Calculated properties

Formula & System & Functional & Remark & Result \\
\hline
H-covered GaN(0001), strained by −1.5% in its plane & reaction H* + H* → H2(g) (recombinative desorption) at two neighbouring top atoms (Ga-H and Ga-H), H on 3 of every 4 surface atoms, 1.02 nm² slab cell & transition-state theory on r2SCAN+rVV10 & this method missed its lab check on barriers & base-10 logarithm of the barrier-crossing rate constant in s⁻¹ at 700 °C 1.1; base-10 logarithm of the barrier-crossing rate constant in s⁻¹ at 900 °C 3.4; base-10 logarithm of the barrier-crossing rate constant in s⁻¹ at 1100 °C 5.0 \\
silicon (100)-(2×1) with a single hydrogen on each dimer atom & etch step (*Si)2(*SiH)SiH + HF(g) + H2O(g) → (*Si)2SiHF + *SiH2 + H2O(g) (HF breaking the Si-Si dimer bond, with H2O as the proton's relay), cell area 1.18 nm² & transition-state theory on ωB97M-V//r2SCAN+rVV10 & r2SCAN+rVV10 missed its lab check on barriers & log10 of the rate constant (s⁻¹) from the adsorbed state at 25 °C -11.4; log10 of the rate constant (s⁻¹) from the adsorbed state at 250 °C -2.0; log10 of the rate constant (s⁻¹) from the adsorbed state at 600 °C 3.0 \\